Simulation summary

When a Zn atom (with a share of the trapped electrons; neighbours O at 1.87 Å; nearest metal Zn at 2.45 Å; 3.75 Å from the defect) at an O vacancy holding one H (charge -1; as H on metal; the missing O was bonded to 2 Ga and 1 Zn; nearest metals Ga at 1.6 Å, Zn at 2.0 Å, Ga at 2.9 Å, Zn at 3.0 Å and Zn at 3.3 Å) in amorphous Ga-Zn oxide (Ga:Zn = 1:5) is calculated with LAK ΔSCF on r2SCAN geometries (remark: not checked against measurements; a learned potential made the glass; metals trap two of the electrons, and in HSE06 such forms are almost never as stable as charge +1; without the cell's charged background, about 0.2 eV higher per unit of positive charge), the ΔBE(Zn 2p) relative to the Zn mean in the defect-free film is 0.29 eV.
We ran HSE06 ΔSCF on r2SCAN geometries on a Zn atom (neighbours O at 1.88, 1.98 and 2.01 Å; H at 1.68 Å; nearest metal Zn at 2.88 Å; 1.68 Å from the defect) at an O vacancy with two H 4.1 and 4.2 Å away (charge 0; as two H on metals; the missing O was bonded to 4 In; the metals nearest to the vacant site are In at 2.3 Å, In at 2.6 Å, In at 2.6 Å, In at 2.8 Å and Zn at 3.0 Å) in amorphous In-Zn oxide (In:Zn = 1:2) (remark: not checked against measurements; a learned potential made the glass) and found that its ΔBE(Zn 2p) relative to the Zn mean in the defect-free film is -0.01 eV.
When the nearest metal to an H on metal at an O vacancy holding one H (charge +1) in amorphous In-Ga-Zn oxide (In:Ga:Zn = 2:1:2) is calculated with LAK ΔSCF on r2SCAN geometries (remark: not checked against measurements; a learned potential made the glass; without the cell's charged background, about 0.2 eV higher per unit of positive charge; some sites include a lasting rearrangement of the glass), the Zn 2p ⟨ΔEb⟩ over 8 Zn sites (zero at the mean Zn binding energy of the film without defects) is 0.37 eV, the minimum Zn 2p core-level binding-energy shift over 8 Zn sites (relative to the Zn mean in the defect-free film) is 0.02 eV and the Zn 2p core-level binding energy shift relative to the Zn average in the defect-free film (maximum over 8 sites where the atom is Zn) is 0.68 eV.
We ran HSE06 ΔSCF on r2SCAN geometries on a Zn atom (with a share of the trapped electrons; neighbours O at 2.01, 2.04 and 2.08 Å; nearest metal Zn at 2.50 Å; 1.87 Å from the defect) at an O vacancy with one H 3.9 Å away (charge -1; as H on metal; the missing O was bonded to 4 Zn; the metals nearest to the vacant site are Zn at 1.6 Å, Zn at 1.8 Å, Zn at 1.9 Å, Zn at 2.1 Å and Zn at 2.9 Å) in amorphous Ga-Zn oxide (Ga:Zn = 1:2) (remark: not checked against measurements; a learned potential made the glass; it may ionize in a larger cell; metals trap two of the electrons, and in HSE06 such forms are almost never as stable as charge +1; without the cell's charged background, about 0.2 eV higher per unit of positive charge) and found that its ΔBE(Zn 2p) relative to the Zn mean in the defect-free film is -0.33 eV.